Simulation summary

crystal & system & theory & remark & result \\
\hline
the aqueous cleavage of the Si-O bond of SiF3-OSiH3 (a cluster model of SiO2) by HF & 3 further explicit waters, etchant at 1 mol/L, associative path & ωB97M-V/C-PCM//B3LYP-D4 & this method missed its lab check; in ωB97M-V/SMD it lies below a neighboring minimum, so is no barrier from that side & ΔG‡ for H transfer via TS3 measured from the separated reactants at 25 °C 18.3 kJ/mol \\
aqueous cleavage of the Si-N bond of Si(SiH3)2(NH2)-NHSiH3 (a cluster model of silicon-rich nitride) by acid hydrolysis with H3O⁺ & 3 additional explicit water molecules, 1 M etchant, associative mechanism & ωB97M-V/C-PCM//B3LYP-D4 & this method missed its lab check; no saddle was found, so a constrained structure stands in for it & G(TS3, Si-N breaking) − ΣG(isolated reactants) at 25 °C -20.4 kJ/mol \\
aqueous-phase F⁻ attack that cleaves the Si–N bond of the SiN_x model cluster Si(NH$_{2}$)$_{2}$F-NH$_{2}$ & 3 additional explicit water molecules, 1 M etchant, associative mechanism & PBE0-D3(BJ)/SMD//B3LYP-D4 & this method missed its lab check & Gibbs free energy of TS3 (Si-F bond formation) relative to the separated reactants at 25 °C 81.0 kJ/mol; Gibbs free energy of the fourth intermediate (adduct) relative to the separated reactants at 25 °C 37.5 kJ/mol; G(TS4) − G(separated reactants) for Si-N cleavage at 25 °C 45.0 kJ/mol; G$_{rel}$ of the product complex (25 °C, reference: infinitely separated reactants) -22.6 kJ/mol \\
the aqueous cleavage of the Si-O bond of SiF3-OSi(OH)2F (a cluster model of SiO2) by HF2⁻ & 3 further explicit waters, etchant at 1 mol/L, associative path & r2SCAN-D4/SMD//B3LYP-D4 & this method missed its lab check; in ωB97M-V/SMD it lies below a neighboring minimum, so is no barrier from that side & ΔG‡ for H transfer via TS3 measured from the separated reactants at 25 °C -59.9 kJ/mol \\